Simulation summary

the elementary step CH₃CH₂CH₂CH* → CH₃CH₂CH₂C* + H* at the Al/Sc-terminated (111) surface of Al₃Sc was studied in RPBE//rev-vdW-DF2 (remark: not checked against measurements), where its energy of reaction with all species adsorbed separately equals 0.61 eV. An O atom (neighbours Ga at 1.84 Å (which has 4 O), Ga at 1.87 Å (5 O), Zn at 2.08 Å (4 O), Zn at 2.17 Å (5 O); 2.47 Å from the defect) at an O vacancy (charge +2; the missing O was bonded to 3 Ga; nearest metals Ga at 2.4 Å, Ga at 2.5 Å, Ga at 2.6 Å, Ga at 2.8 Å and Zn at 3.0 Å) in non-crystalline Ga-Zn oxide of metal composition Ga:Zn = 2:1 was studied in HSE06 on r²SCAN geometries (remark: such values missed their lab check; a learned potential made the glass; includes a lasting rearrangement of the glass), where its ¹⁷O quadrupole coupling C_Q (eQV_zz/h) equals 3.32 MHz and its electric-field-gradient (EFG) asymmetry η equals 0.32. Within PBE0-D3(BJ), gaseous ZnCl2(PH3) is found to have a d_Zn-Cl (central atom-ligand bond) of 2.124 angstrom, a d_Zn-P (central atom-ligand bond) of 2.514 angstrom, a central Zn atomic charge from intrinsic atomic orbitals of 1.34 e and a q_Bader(Zn), central atom of 1.06 e. A Si atom (bonded to 4 O at 1.60 to 1.62 Å; 6.1 Å into the amorphous SiO2 from the interface) in a stack of Si(001) with an overlayer of SiO₂ (model 4) was studied in r²SCAN ΔSCF on HSE06 geometries (remark: atoms' shifts narrowly missed their lab check; one small model of the interface; the frozen core made Si's shifts 12% too large in test molecules; includes this model's interface dipole), where its Si 2p XPS peak shift towards higher binding energy from the average position inside the elemental silicon equals 4.36 eV.